{"compound": "(-111) surface of monoclinic HfO2, originally clean, then Br-substituted (O replaced by 2 Br, 0.8 per nm²)", "system": "recoil ejection of HfBr2 from the surface, HfBr2 (bridging ligands included) given a 18.18 eV kick normal to and out of the surface, 5 Hf-O and 3 Br-Hf bonds to the surface, Hf lying 1.98 Å below the top atom, 1.31 nm² lateral cell, 0 K, one MD run, desorbing fragment = kicked atoms with retained ligands, minus any fragments that broke loose", "method": "r²SCAN molecular dynamics", "force pulling the departing fragment back (at 172.42 fs) [eV/Å]": 1.47, "force pulling the departing fragment back (at 220.42 fs) [eV/Å]": 0.65, "force pulling the departing fragment back (at 283.32 fs) [eV/Å]": -0.38}
{"compound": "H-capped Si(111) (one H per first-layer Si) functionalized with 7.8 I per nm² by displacement of H", "system": "recoil ejection of SiI from the surface, kick along the outward normal to the group SiI as a whole, which has 3 Si-Si bonds to the surface and whose Si lies 2.45 Å below the highest atom, 1.15 nm² cell at 0 K, one trajectory after a recoil of 29.07 eV, the departing fragment being the kicked atoms with any ligands that hung on them, less any that have broken away", "method": "r²SCAN molecular dynamics", "force pulling the departing fragment back (at 64.35 fs) [eV/Å]": 1.18, "force pulling the departing fragment back (at 74.16 fs) [eV/Å]": 0.96, "force pulling the departing fragment back (at 121.66 fs) [eV/Å]": 0.03, "force pulling the departing fragment back (at 137.27 fs) [eV/Å]": -0.01}
{"compound": "reconstructed amorphous InGaZnO4 with OH, plus 0.9 HF per nm²", "system": "recoil ejection of GaF from the surface, 13.96 eV kick of the GaF group as a whole away from the surface along its normal, attached through 4 Ga-O bonds, Ga 1.70 Å below the topmost atom, 1.16 nm² cell at 0 K, one trajectory, fragment = kicked atoms with any co-departing ligands, minus dropped ones", "method": "r²SCAN molecular dynamics", "remark": "a learned potential made the glass", "force pulling the departing fragment back (at 95.8 fs) [eV/Å]": 2.71, "force pulling the departing fragment back (at 122.51 fs) [eV/Å]": -0.10, "force pulling the departing fragment back (at 148.01 fs) [eV/Å]": -1.07, "force pulling the departing fragment back (at 170.51 fs) [eV/Å]": 1.20, "force pulling the departing fragment back (at 196.01 fs) [eV/Å]": -0.53}
{"compound": "F- and NH-bearing β-Si3N4(0001) (6.0 and 6.0 per nm² respectively)", "system": "recoil ejection of SiF from the surface, 21.86 eV kick of the SiF group as a whole away from the surface along its normal, attached through 3 Si-N bonds, Si 1.28 Å below the topmost atom, 1.50 nm² cell at 0 K, one trajectory, fragment = kicked atoms with any co-departing ligands, minus dropped ones", "method": "r²SCAN molecular dynamics", "force pulling the departing fragment back (at 76.17 fs) [eV/Å]": 3.35, "force pulling the departing fragment back (at 119.61 fs) [eV/Å]": 1.25}